Simulation summary

According to GGA-PBEsol, tetragonal HfZr5Au2N2 in I4/mmm (remark: doubtful: the cell and its end members may not have kept one structure) has an energy of mixing from Hf3AuN and Zr3AuN in the Pm-3m structure of -1.447 meV/atom.